Task: estimate the DFT-PBEsol result for Ba3CaZn4Sn4 (C2/m).
Answer: density 5.689 g/cm³, mean distance to the nearest neighbour 2.937 Å, lattice constant a 20.33 Å, lattice constant b 4.631 Å, lattice constant c 8.015 Å and β of the conventional cell 113.2 °

Q: What does BEEF-vdW give for the (311) facet of L12 Ni₃Ge (4.3-Å-thick slab) (remark: doubtful: it includes the strain energy of another functional's geometry)?
A: The surface energy is 1.81 J/m².

Task: estimate the DFT-r2SCAN result for the point defect Naᵢ× in elpasolite Cs₂NaSbCl₆ (periodic cell with 30 atoms).
Answer: largest shift of a host atom 1.126 Å

Q: What does rVV10 give for the point defect V_Bi× (site 1 of 3) in Bi₃SbSeTe₅ (Cm) (periodic cell with 30 atoms) (remark: doubtful)?
A: The calculated widest gap near the Fermi level is 0.453 eV.

Task: estimate the TM result for the point defect V_Zn× (site 6 of 7) in Zn₇S₆Te (R3m) (42-atom cell, μi = μi(pure element)) (remark: doubtful: it includes the strain energy of another functional's geometry).
Answer: defect formation energy 2.18 eV

Q: What does DFT-HSE06 give for In₂AlAsSb₂ (P3m1)?
A: The calculated gap between filled and empty levels is 0.086 eV.

Q: What does LDA+SOC give for Nb4GaC3 (P63/mmc)?
A: The density of states within about 0.4 eV of the Fermi level is 0.302 states/eV per atom.

Q: What does BEEF-vdW give for the (111) facet of Ti₆Al₂C (Fm3̄m) (4.7-Å-thick slab)?
A: The density of states within about 0.2 eV of the Fermi level is 1.063 states/eV per atom, the spin polarisation near the Fermi level is 9.43 % and the largest spin moment on one atom is 0.638 μB.

Task: estimate the DFT-r2SCAN result for Ag8CuIn5 (P3m1).
Answer: density of states within about 0.4 eV of the Fermi level 0.305 states/eV per atom

Q: What does SOGGA11 give for Zn2SnSe2S2 (P2)?
A: The volume is 27.2 Å³ per atom.

Q: What does DFT-HSE06 give for B-site Cu (6-fold site) in orthorhombic magnesium boride MgB4 (#62) (1 out of 32) (remark: doubtful: the k-mesh, or the interpolation on it, may be too coarse)?
A: The calculated gap between filled and empty levels is 0.000 eV.

Task: estimate the DFT-PBEsol result for the point defect K_Sr in SrAgSi (P6₃/mmc) (1 out of 8).
Answer: substitution energy 1.92 eV